Calculated properties

[evGW0@PBEsol] NaBrF₂ (P6₃/mmc), at 8 GPa: calculated min. direct gap = 4.766 eV